{"compound": "RbCl2F", "space_group": "Cm", "system": "S substituting for F, 1 in 9", "method": "PBEsol", "total magnetic moment per cell [μB]": 1, "maximum atom-resolved spin moment [μB]": 0.338}
{"compound": "β-cristobalite silicon dioxide", "space_group": "I-42d, #122", "system": "iridium substitutional on silicon, 1-in-16 replacement", "method": "PBEsol", "total magnetic moment per cell [μB]": 3}
{"compound": "Ni3V2O8", "space_group": "Cmce", "system": "Co substituting for V, 1 in 4", "method": "PBEsol+U", "total magnetic moment per cell [μB]": 16, "maximum atom-resolved spin moment [μB]": 3.049}
{"compound": "V4PdS8", "space_group": "I-4m2", "system": "neutral S vacancy (4-fold site), 26-atom cell", "method": "HISS", "total magnetic moment per cell [μB]": 10, "maximum atom-resolved spin moment [μB]": 1.773}
{"compound": "InVO4 (indium vanadate)", "space_group": "Cmcm, #63", "system": "gallium substitutional on vanadium, 1-in-6 replacement", "method": "r2SCAN", "total magnetic moment per cell [μB]": 2, "maximum atom-resolved spin moment [μB]": 0.790}
{"compound": "Hg7STe6", "space_group": "I-4m2, #119", "system": "vanadium substitutional on mercury (site 4 of 4), 1-in-14 replacement", "method": "PBEsol", "remark": "doubtful: the moment doesn't fit the electron count, so bands are partly filled on this k-mesh", "total magnetic moment per cell [μB]": 2.778, "maximum atom-resolved spin moment [μB]": 2.231}
{"compound": "hexagonal yttrium indium oxide", "space_group": "P63cm, #185", "system": "tantalum substitutional on yttrium (site 2 of 2), 1-in-6 replacement", "method": "optB86b-vdW", "remark": "doubtful", "total magnetic moment per cell [μB]": 0.250, "maximum atom-resolved spin moment [μB]": 0.020}
{"compound": "monoclinic europium(III) phosphate", "system": "neutral oxygen vacancy (site 2 of 4), supercell of 24 atoms", "method": "HSE12s", "total magnetic moment per cell [μB]": 26, "maximum atom-resolved spin moment [μB]": 6.585}
{"compound": "RbMnVBr6", "space_group": "P312", "system": "neutral H interstitial, 27-atom cell", "method": "HSE03", "total magnetic moment per cell [μB]": 22, "maximum atom-resolved spin moment [μB]": 4.641}
{"compound": "GaAl5N4P2", "space_group": "P3m1, #156", "system": "neutral nitrogen vacancy (site 1 of 4), supercell of 36 atoms", "method": "HSE06", "remark": "doubtful", "total magnetic moment per cell [μB]": 1}
{"compound": "LiLa2FeO6", "space_group": "R-3, #148", "system": "neutral iron vacancy, supercell of 40 atoms", "method": "PBEsol", "remark": "not the ground state", "total magnetic moment per cell [μB]": 14, "maximum atom-resolved spin moment [μB]": 2.212}
{"compound": "CsHSe", "space_group": "R3m", "system": "neutral H vacancy, 36-atom cell", "method": "SCAN+rVV10", "total magnetic moment per cell [μB]": 1, "maximum atom-resolved spin moment [μB]": 0.511}
{"compound": "NpOS", "space_group": "P4/nmm, #129", "system": "neutral oxygen vacancy, supercell of 24 atoms", "method": "HSE12", "total magnetic moment per cell [μB]": 25.99, "maximum atom-resolved spin moment [μB]": 2.764}
{"compound": "Sr3RuO6", "space_group": "R-3, #148", "system": "neutral strontium vacancy, supercell of 40 atoms", "method": "HISS", "total magnetic moment per cell [μB]": 6, "maximum atom-resolved spin moment [μB]": 1.298}
{"compound": "half-Heusler HfRhAs", "system": "neutral rhodium self-interstitial, supercell of 24 atoms", "method": "LDA", "total magnetic moment per cell [μB]": 1.069, "maximum atom-resolved spin moment [μB]": 0.441}
{"compound": "rinneite K3NaFeCl6", "system": "cesium substitutional on potassium, 1-in-12 replacement", "method": "r2SCAN", "total magnetic moment per cell [μB]": 16, "maximum atom-resolved spin moment [μB]": 3.624}
{"compound": "Cr3Mn3O8", "space_group": "C2/m, #12", "system": "tantalum substitutional on chromium (site 1 of 2), 1-in-6 replacement", "method": "PBEsol", "remark": "not the ground state", "total magnetic moment per cell [μB]": 42.98, "maximum atom-resolved spin moment [μB]": 4.003}
{"compound": "hexagonal YGaO3", "space_group": "P63cm", "system": "Sr substituting for Y (site 1 of 2), 1 in 6", "method": "PBEsol", "total magnetic moment per cell [μB]": 1, "maximum atom-resolved spin moment [μB]": 0.185}
{"compound": "ordered In0.375Al0.625N", "space_group": "Cm, #8", "system": "lead substitutional on aluminum (site 4 of 5), 1-in-10 replacement", "method": "LDA", "remark": "doubtful", "total magnetic moment per cell [μB]": 0.330, "maximum atom-resolved spin moment [μB]": 0.065}
{"compound": "Ba2V3O9", "space_group": "P21, #4", "system": "phosphorus substitutional on oxygen (site 9 of 9), 1-in-18 replacement", "method": "PBEsol", "total magnetic moment per cell [μB]": 1, "maximum atom-resolved spin moment [μB]": 0.597}
{"compound": "Y2VO5", "space_group": "C2/c, #15", "system": "sulfur substitutional on oxygen (site 2 of 5), 1-in-20 replacement", "method": "r2SCAN", "total magnetic moment per cell [μB]": 4, "maximum atom-resolved spin moment [μB]": 0.751}
{"compound": "Ag2InBSe4", "space_group": "I-4, #82", "system": "titanium substitutional on indium, 1-in-4 replacement", "method": "r2SCAN", "total magnetic moment per cell [μB]": 1, "maximum atom-resolved spin moment [μB]": 0.866}
{"compound": "GaAlS3", "space_group": "P1, #1", "system": "neutral aluminum vacancy (4-fold site), supercell of 30 atoms", "method": "PBEsol", "remark": "doubtful: it relaxed to a cell whose proportions differ from the given one's by over 8%", "total magnetic moment per cell [μB]": 1, "maximum atom-resolved spin moment [μB]": 0.244}
{"compound": "Ta2VFe", "space_group": "P4/mmm, #123", "system": "zinc substitutional on iron, 1-in-8 replacement", "method": "PBEsol", "remark": "doubtful", "total magnetic moment per cell [μB]": 0.992}